Calculated properties

We ran HSE06 on Ga on Si's site next to S on C's site in 4H-SiC in P63mc (in its lowest form at each charge) (remark: not checked against measurements) and found that its ΔE<sub>f</sub> (q = +1, E<sub>F</sub> = E<sub>VBM</sub>) at a hydrostatic volume change ΔV/V<sub>0</sub> = -1.5% is 289 meV, its ΔE<sub>f</sub> (q = +1, E<sub>F</sub> = E<sub>VBM</sub>) at a hydrostatic volume change ΔV/V<sub>0</sub> = +1.5% is -282 meV, its formation enthalpy change of the defect in charge state +1 with -2% equibiaxial strain in the (001) plane, Fermi energy at the valence-band edge is 777 meV, its formation enthalpy change of the defect in charge state +1 with +2% equibiaxial strain in the (001) plane, Fermi energy at the valence-band edge is -575 meV, its strain-induced shift in formation energy for the lowest-energy defect orientation, uniaxial stress along [100], -1% strain, q = +1, E<sub>F</sub> = E<sub>VBM</sub> is 195 meV and its strain-induced shift in formation energy for the lowest-energy defect orientation, uniaxial stress along [100], +1% strain, q = +1, E<sub>F</sub> = E<sub>VBM</sub> is -113 meV. When Ag on In's site in bixbyite In2O3 in Ia-3 (in its lowest form at each charge) is calculated with HSE06 (remark: the supercell may bias an open shell's anisotropy; not checked against measurements), the ΔE<sub>f</sub> (q = -1, E<sub>F</sub> = E<sub>VBM</sub>) at a hydrostatic volume change ΔV/V<sub>0</sub> = -1.5% is 65 meV, the ΔE<sub>f</sub> (q = -1, E<sub>F</sub> = E<sub>VBM</sub>) at a hydrostatic volume change ΔV/V<sub>0</sub> = +1.5% is -67 meV, the change in defect formation energy at -2% biaxial strain in the (001) plane, most favorable orientation, charge state -1, Fermi level at the VBM is 7 meV, the change in defect formation energy at +2% biaxial strain in the (001) plane, most favorable orientation, charge state -1, Fermi level at the VBM is -172 meV, the strain-induced shift in formation energy for the lowest-energy defect orientation, uniaxial stress along [110], -1% strain, q = -1, E<sub>F</sub> = E<sub>VBM</sub> is -17 meV and the strain-induced shift in formation energy for the lowest-energy defect orientation, uniaxial stress along [110], +1% strain, q = -1, E<sub>F</sub> = E<sub>VBM</sub> is -34 meV. When the S-C pair (S<sub>Si</sub>–C<sub>Si</sub>) in c-elemental silicon (lowest formation energy configuration for each q) is calculated with HSE06, the hydrostatic strain-induced shift in formation energy for charge state q = 0 at ΔV/V = -1.5% is -177 meV, the hydrostatic strain-induced shift in formation energy for charge state q = 0 at ΔV/V = +1.5% is 167 meV, the strain-induced change in formation energy of the defect in charge state 0, most favourable orientation, (001) biaxial strain of -2% is -326 meV, the strain-induced change in formation energy of the defect in charge state 0, most favourable orientation, (001) biaxial strain of +2% is 253 meV, the ΔE<sub>form</sub> (-1% strain, uniaxial stress ∥ [110], q = 0, most stable orientation) is -150 meV and the ΔE<sub>form</sub> (+1% strain, uniaxial stress ∥ [110], q = 0, most stable orientation) is -18 meV. When the Al-Al pair (Al<sub>Zn</sub>–Al<sub>Zn</sub>) in sphalerite (zinc monosulfide) (lowest formation energy configuration for each q) is calculated with HSE06 (remark: the pair may not be bound; not checked against measurements), the ΔE<sub>f</sub> (q = +2, E<sub>F</sub> = E<sub>VBM</sub>) at a hydrostatic volume change ΔV/V<sub>0</sub> = -1.5% is 45 meV, the ΔE<sub>f</sub> (q = +2, E<sub>F</sub> = E<sub>VBM</sub>) at a hydrostatic volume change ΔV/V<sub>0</sub> = +1.5% is -43 meV, the change in defect formation energy at -2% biaxial strain in the (001) plane, most favorable orientation, charge state +2, Fermi level at the VBM is 155 meV, the change in defect formation energy at +2% biaxial strain in the (001) plane, most favorable orientation, charge state +2, Fermi level at the VBM is 136 meV, the strain-induced shift in formation energy for the lowest-energy defect orientation, uniaxial stress along [110], -1% strain, q = +2, E<sub>F</sub> = E<sub>VBM</sub> is 93 meV and the strain-induced shift in formation energy for the lowest-energy defect orientation, uniaxial stress along [110], +1% strain, q = +2, E<sub>F</sub> = E<sub>VBM</sub> is 37 meV. We ran HSE06 on the N-F pair (N<sub>O</sub>–F<sub>O</sub>) in sinoite (disilicon dinitride oxide) (lowest formation energy configuration for each q) (remark: the supercell may bias an open shell's anisotropy; not checked against measurements) and found that its ΔE<sub>f</sub> (q = +1, E<sub>F</sub> = E<sub>VBM</sub>) at a hydrostatic volume change ΔV/V<sub>0</sub> = -1.5% is 24 meV, its ΔE<sub>f</sub> (q = +1, E<sub>F</sub> = E<sub>VBM</sub>) at a hydrostatic volume change ΔV/V<sub>0</sub> = +1.5% is -36 meV, its formation enthalpy change of the defect in charge state +1 with -2% equibiaxial strain in the (001) plane, Fermi energy at the valence-band edge is 12 meV, its formation enthalpy change of the defect in charge state +1 with +2% equibiaxial strain in the (001) plane, Fermi energy at the valence-band edge is -129 meV, its strain-induced shift in formation energy for charge state q = +1 with E<sub>F</sub> at the valence band maximum, uniaxial stress along [100], ε = -1% is -22 meV and its strain-induced shift in formation energy for charge state q = +1 with E<sub>F</sub> at the valence band maximum, uniaxial stress along [100], ε = +1% is 16 meV. We ran HSE06 on the Zn-Ga pair (Zn<sub>Ga</sub>–Ga<sub>As</sub>) in zinc blende gallium monoarsenide in F-43m (lowest formation energy configuration for each q) and found that its ΔE<sub>f</sub> (q = -1, E<sub>F</sub> = E<sub>VBM</sub>) at a hydrostatic volume change ΔV/V<sub>0</sub> = -1.5% is 51 meV, its ΔE<sub>f</sub> (q = -1, E<sub>F</sub> = E<sub>VBM</sub>) at a hydrostatic volume change ΔV/V<sub>0</sub> = +1.5% is -56 meV, its change in defect formation energy at -2% biaxial strain in the (001) plane, most favorable orientation, charge state -1, Fermi level at the VBM is -45 meV, its change in defect formation energy at +2% biaxial strain in the (001) plane, most favorable orientation, charge state -1, Fermi level at the VBM is -253 meV, its strain-induced shift in formation energy for the lowest-energy defect orientation, uniaxial stress along [110], -1% strain, q = -1, E<sub>F</sub> = E<sub>VBM</sub> is -80 meV and its strain-induced shift in formation energy for the lowest-energy defect orientation, uniaxial stress along [110], +1% strain, q = -1, E<sub>F</sub> = E<sub>VBM</sub> is -84 meV. When the Mg-Mg pair (Mg<sub>B</sub>–Mg<sub>B</sub>) in c-boron nitride (lowest formation energy configuration for each q) is calculated with HSE06 (remark: not checked against measurements), the ΔE<sub>f</sub> (q = -1, E<sub>F</sub> = E<sub>VBM</sub>) at a hydrostatic volume change ΔV/V<sub>0</sub> = -1.5% is 771 meV, the ΔE<sub>f</sub> (q = -1, E<sub>F</sub> = E<sub>VBM</sub>) at a hydrostatic volume change ΔV/V<sub>0</sub> = +1.5% is -757 meV, the change in defect formation energy at -2% biaxial strain in the (001) plane, most favorable orientation, charge state -1, Fermi level at the VBM is 1270 meV, the change in defect formation energy at +2% biaxial strain in the (001) plane, most favorable orientation, charge state -1, Fermi level at the VBM is -1880 meV, the strain-induced shift in formation energy for the lowest-energy defect orientation, uniaxial stress along [110], -1% strain, q = -1, E<sub>F</sub> = E<sub>VBM</sub> is 188 meV and the strain-induced shift in formation energy for the lowest-energy defect orientation, uniaxial stress along [110], +1% strain, q = -1, E<sub>F</sub> = E<sub>VBM</sub> is -516 meV. When Ca on Al's site next to S on N's site in wurtzite AlN in P63mc (in its lowest form at each charge) is calculated with HSE06 (remark: the pair may not be bound; not checked against measurements), the ΔE<sub>f</sub> (q = +2, E<sub>F</sub> = E<sub>VBM</sub>) at a hydrostatic volume change ΔV/V<sub>0</sub> = -1.5% is 485 meV, the ΔE<sub>f</sub> (q = +2, E<sub>F</sub> = E<sub>VBM</sub>) at a hydrostatic volume change ΔV/V<sub>0</sub> = +1.5% is -474 meV, the formation enthalpy change of the defect in charge state +2 with -2% equibiaxial strain in the (001) plane, Fermi energy at the valence-band edge is 706 meV, the formation enthalpy change of the defect in charge state +2 with +2% equibiaxial strain in the (001) plane, Fermi energy at the valence-band edge is -708 meV, the strain-induced shift in formation energy for the lowest-energy defect orientation, uniaxial stress along [100], -1% strain, q = +2, E<sub>F</sub> = E<sub>VBM</sub> is 109 meV and the strain-induced shift in formation energy for the lowest-energy defect orientation, uniaxial stress along [100], +1% strain, q = +2, E<sub>F</sub> = E<sub>VBM</sub> is -127 meV. When the H-Al pair (H<sub>i</sub>–Al<sub>Sc</sub>) in cubic scandium sesquioxide in Ia-3 (lowest formation energy configuration for each q) is calculated with HSE06 (remark: not checked against measurements), the ΔE<sub>f</sub> (q = +1, E<sub>F</sub> = E<sub>VBM</sub>) at a hydrostatic volume change ΔV/V<sub>0</sub> = -1.5% is -101 meV, the ΔE<sub>f</sub> (q = +1, E<sub>F</sub> = E<sub>VBM</sub>) at a hydrostatic volume change ΔV/V<sub>0</sub> = +1.5% is 94 meV, the change in defect formation energy at -2% biaxial strain in the (001) plane, most favorable orientation, charge state +1, Fermi level at the VBM is -164 meV, the change in defect formation energy at +2% biaxial strain in the (001) plane, most favorable orientation, charge state +1, Fermi level at the VBM is 185 meV, the strain-induced shift in formation energy for the lowest-energy defect orientation, uniaxial stress along [110], -1% strain, q = +1, E<sub>F</sub> = E<sub>VBM</sub> is -32 meV and the strain-induced shift in formation energy for the lowest-energy defect orientation, uniaxial stress along [110], +1% strain, q = +1, E<sub>F</sub> = E<sub>VBM</sub> is 18 meV. When the N-Hf pair (N<sub>O</sub>–Hf<sub>Si</sub>) in alpha-quartz silicon(IV) oxide (lowest formation energy configuration for each q) is calculated with HSE06 (remark: the supercell may bias an open shell's anisotropy; depends on the cell's size; not checked against measurements), the ΔE<sub>f</sub> (q = +2, E<sub>F</sub> = E<sub>VBM</sub>) at a hydrostatic volume change ΔV/V<sub>0</sub> = -1.5% is -16 meV, the ΔE<sub>f</sub> (q = +2, E<sub>F</sub> = E<sub>VBM</sub>) at a hydrostatic volume change ΔV/V<sub>0</sub> = +1.5% is 34 meV, the formation enthalpy change of the defect in charge state +2 with -2% equibiaxial strain in the (001) plane, Fermi energy at the valence-band edge is 84 meV, the formation enthalpy change of the defect in charge state +2 with +2% equibiaxial strain in the (001) plane, Fermi energy at the valence-band edge is 19 meV, the strain-induced shift in formation energy for the lowest-energy defect orientation, uniaxial stress along [100], -1% strain, q = +2, E<sub>F</sub> = E<sub>VBM</sub> is -76 meV and the strain-induced shift in formation energy for the lowest-energy defect orientation, uniaxial stress along [100], +1% strain, q = +2, E<sub>F</sub> = E<sub>VBM</sub> is -68 meV. When a Li atom occupying a Zr lattice site (Li<sub>Zr</sub>) in rock salt zirconium(III) nitride is calculated with PBEsol (remark: not checked against measurements), the formation energy relative to the unstrained crystal at -1.5% hydrostatic volume strain is -85 meV, the formation energy relative to the unstrained crystal at +1.5% hydrostatic volume strain is 74 meV, the change in defect formation energy at -2% biaxial strain in the (001) plane is -240 meV, the change in defect formation energy at +2% biaxial strain in the (001) plane is 107 meV, the formation energy change ΔE<sub>form</sub> (uniaxial stress ∥ [100], -1% strain) is -46 meV and the formation energy change ΔE<sub>form</sub> (uniaxial stress ∥ [100], +1% strain) is 28 meV. When the Lu-C pair (Lu<sub>Hf</sub>–C<sub>O</sub>) in monoclinic hafnium(IV) oxide (lowest formation energy configuration for each q) is calculated with HSE06 (remark: not checked against measurements), the ΔE<sub>f</sub> (q = +3, E<sub>F</sub> = E<sub>VBM</sub>) at a hydrostatic volume change ΔV/V<sub>0</sub> = -1.5% is 162 meV, the ΔE<sub>f</sub> (q = +3, E<sub>F</sub> = E<sub>VBM</sub>) at a hydrostatic volume change ΔV/V<sub>0</sub> = +1.5% is -209 meV, the formation enthalpy change of the defect in charge state +3 with -2% equibiaxial strain in the (001) plane, Fermi energy at the valence-band edge is 199 meV, the formation enthalpy change of the defect in charge state +3 with +2% equibiaxial strain in the (001) plane, Fermi energy at the valence-band edge is -381 meV, the strain-induced shift in formation energy for charge state q = +3 with E<sub>F</sub> at the valence band maximum, uniaxial stress along [100], ε = -1% is -17 meV and the strain-induced shift in formation energy for charge state q = +3 with E<sub>F</sub> at the valence band maximum, uniaxial stress along [100], ε = +1% is 3 meV.